an isolated pair of neutral Mn and Tc atoms, lowest electronic state found, the interaction energy over the bare nuclei's repulsion | scalar-relativistic r2SCAN (remark: not checked against measurements) | screening function at an interatomic distance of 0.6 Å: 0.0378 | screening function at an interatomic distance of 0.7 Å: 0.0239 | screening function at an interatomic distance of 0.8 Å: 0.0151
2×1 reconstruction of the clean Ge(001) surface, reaction SiH2Cl2(g) → SiHCl2* + H* (dissociative adsorption) at neighbouring atoms of two dimers in one row (bare Ge and bare Ge), 2.56 nm² cell | r2SCAN+rVV10 | d(Si–Ge) at the TS (bond formed): 2.70 Å | d(H–Ge) at the TS (bond formed): 1.89 Å | d(Si–H) at the TS (bond cleaved): 1.64 Å | lower limit of the transition-state imaginary frequency: 100 cm^-1
gas-phase dissociative ionization e⁻ + PMe → P + CH3⁺ + 2 e⁻ | r2SCAN-D4//ωB97X-D3(BJ) (remark: not checked against measurements) | thermochemical threshold at 0 K: 12.83 eV
clean Pt(111) surface, reaction RuCpEt(CO)2 → Ru(C5H5)Et(CO)* + CO* (RuCpEt(CO)2 = dicarbonyl(cyclopentadienyl)(ethyl)ruthenium), 1.07 nm² cell | RPBE//r2SCAN+rVV10 (remark: not checked against measurements; its electronic state is in doubt) | reaction energy to the adsorbed products relative to the separated reactants (annealed surface): -0.35 eV
asymmetrical tilt grain boundary Σ3 (77-5)/(-1 -1 11), rotation axis [1-10], in fcc Ir | r2SCAN meta-GGA (remark: this method missed its lab check) | grain-boundary energy γ$_{GB}$: 1.48 J m⁻² | excess volume per area, ΔV/A: 0.25 Å
interstitial hydrogen in amorphous InGaZnO$_4$, 168-atom sample no. 1, Fermi level at the conduction band minimum, against ½H2 | HSE06 hybrid DFT (remark: a learned potential made the glass; not checked against measurements) | defect formation energy at the lowest-energy site, q = +1: -1.08 eV | defect formation energy at the lowest-energy site (q = -1, only the hydride counted for q = -1): 0.53 eV
reaction Ru(acac)2(CO)2* → Ru(CH3C(O)CHC(CH2)O)(acac)(CO)2* + H* on Ru(0001) precovered with 12.6 Si per nm², 1.59 nm² cell, acac: acetylacetonate | rev-vdW-DF2 (remark: this method missed its lab check on clean surfaces' barriers; the layer has a lower arrangement that the search missed; the barrier may be far too high, as the path may not begin at the reactant's lowest pose; the surface itself rearranges; the layer rearranges into a lower form than its reference; the search may have missed a lower arrangement of the layer; only an estimate, as no saddle converged; it binds differently on the clean surface) | TS energy shift, covered minus clean surface, gas-referenced: 2.75 eV
tetragonal Hg$_2$Pt [#123], r2SCAN structure | r2SCAN meta-GGA (remark: the lattice has imaginary phonons at 295 K in one or more functionals) | Fermi velocity averaged over the Fermi surface: 11.5 ×10⁵ m/s